DFT results

Crystal & Symmetry & Case & Method & Remark & Result \\
\hline
NiCl2(10-14) & - & reaction Ni* + 2 Cl* + NH3(g) → Ni vacancy + NiCl(NH2)(g) + HCl(g) at a top Ni atom (originally bonded to 5 Cl), 1.44 nm² cell & HSE06-D3(BJ)//r²SCAN+rVV10 & r2SCAN+rVV10 missed its lab check on which materials etch & overall reaction energy per removed atom 4.29 eV \\
a-In–Ga–Zn–O with cation ratio In:Ga:Zn = 2:2:1 & - & O atom (bonded to 1 In, 1 Ga and 1 Zn; to 2 Ga and 1 Zn without the defect; 2.74 Å from the defect) at interstitial H (charge -1; as H on metal; nearest metals Ga at 1.6 Å, Ga at 2.4 Å, Zn at 2.5 Å, Zn at 3.0 Å and In at 3.5 Å) & HSE06 on r²SCAN geometries & such values missed their lab check; a learned potential made the glass; usually not the lowest form at this charge; includes a lasting rearrangement of the glass & ¹⁷O quadrupole coupling constant (C_Q) -5.15 MHz \\
bare (100)-oriented germanium surface with asymmetric dimers in a primitive (2×2) pattern & - & C atom (bonded to H and 2 C; one of 5 alike) of intact adsorbed aniline, adsorbed at a surface density of 0.78 × 10¹⁴ per cm² & PBEsol ΔSCF on r²SCAN+rVV10 geometries & less sure, as electrons probably drifted into a level that the hole pulls down & carbon 1s ionisation energy referred to the adsorbate-free surface's vacuum level after calibration against a single measured line 289.91 eV \\
the gas-phase dissociation Mg(OAc)2 → Mg(OAc) + OAc & - & - & r²SCAN-D4//ωB97X-D3(BJ) & not checked against measurements & energy required to break the bond at T = 0 K 5.17 eV \\
gas-phase reaction GeMe3(StBu) → GeMe3(SH) + Me2C=CH2 & - & - & PBE0-D3(BJ) & - & magnitude of the imaginary frequency at the transition state 1186 cm⁻¹; C-H distance of the breaking bond at the TS 1.215 Å; S-C distance of the breaking bond at the TS 2.851 Å; S···H separation in the TS structure for the nascent bond 1.936 Å \\
gas-phase dissociative ionization e⁻ + Mg(OH)(OtBu) → Mg(OH) + OtBu⁺ (rearranged) + 2 e⁻ & - & - & PBE0-D3(BJ)//ωB97X-D3(BJ) & not checked against measurements & E$_{th}$ (thermochemical, 0 K) 9.77 eV \\
N on O's site with added F near the interface of amorphous SiO2 on amorphous InGaZnO4 (model 2) & - & 6.4 Å into the amorphous InGaZnO4 from interface 1 & HISS & one site in one model; includes a wider rearrangement of the stack; an unsure charge correction; its depth differs with its charge; the same calculation in HSE06 missed its lab check & (+3/-2) charge transition level above the a-InGaZnO$_{4}$ VBM 2.11 eV \\
amorphous SiO$_{2}$ with a surface OH concentration of 4.1 × 10¹⁴ cm⁻² & - & etch step (*O)3Si(OH) + SF4(g) → (*O)3SiF + SF3(OH)(g) (SF4 replacing OH), starting geometry around one Si atom: Si-O bonds of 1.59, 1.61, 1.64 and 1.65 Å, in a cell of 1.45 nm² & transition-state theory on RPBE//r²SCAN+rVV10 & r2SCAN+rVV10 missed its lab check on barriers; one patch of a glass that a learned potential made; one site of one small amorphous model; the surface is metastable, as it has a lower form & log10 of the rate in s⁻¹ at which a free site reacts over the barrier with the gas at 1 Torr, 25 °C -24.9; log10 of the rate in s⁻¹ at which a free site reacts over the barrier with the gas at 1 Torr, 250 °C -13.9; log10 of the rate in s⁻¹ at which a free site reacts over the barrier with the gas at 1 Torr, 600 °C -7.8 \\
the reaction Al(CH3CH(CH2)CH3)(N(CH3)2)* → Al(CH3CH(CH2)CH3)* + N(CH3)2* on Al-terminated γ-TiAl(110) & - & - & r²SCAN+rVV10//rev-vdW-DF2 & the same calculation in rev-vdW-DF2 missed its lab check; the slab's lower magnetic state isn't used & barrier height from the adsorbed reactant to the transition state 0.83 eV \\
gaseous B2(OH)4⁺ & - & doublet, cation of: tetrahydroxydiboron & ωB97X-D3(BJ) & the ion is at best metastable & lowest net charge of one OH group from Hirshfeld population analysis 0.05 e; most positive Hirshfeld fragment charge of any OH unit 0.06 e; net charge on each B atom from Hirshfeld population analysis 0.39 e; minimum Hirshfeld spin population on a single OH group 0.07; maximum Hirshfeld α − β electron population of any one OH group 0.13; Hirshfeld spin population on each B atom 0.30 \\
Si(OSiH$_{3}$)$_{3}$-Cl + HF$_{2}$⁻ (aqueous Si–Cl cleavage, cluster model of residual Cl in SiO$_{2}$) & - & 3 added explicit waters, c(etchant) = 1 mol/L, along the associative path & ωB97M-V/SMD//B3LYP-D4 & this method missed its lab check & Gibbs free energy of the reactant complex relative to the separated reactants at 25 °C 36.3 kJ mol⁻¹; ΔG‡(TS1) vs. separated reactants (Si–F formation, 25 °C) 39.3 kJ mol⁻¹; Gibbs energy of the addition intermediate at 25 °C measured from the isolated reactants 8.2 kJ mol⁻¹; G(TS2) − G(separated reactants) for the Si–Cl bond-breaking step at 25 °C 17.1 kJ mol⁻¹; ΔG(separated reactants → product complex) at 25 °C -46.3 kJ mol⁻¹ \\
carbon & Fd-3m & interstitial N (N$_{i}$), charge 0, spin 1/2, about C2v symmetry, nucleus: C with 4 C at 1.42 to 1.58 Å, 1.42 Å from the atom with the most spin, mean of 2 alike & DD-PBE0 on HSE06 geometries & - & ¹³C isotropic hyperfine parameter a$_{iso}$ -24.2 MHz; dipolar part of the ¹³C hyperfine interaction, (A∥ − A$_{iso}$)/2 -1.43 MHz; spin-up minus spin-down electron count in the atom's Voronoi cell -0.001 electrons \\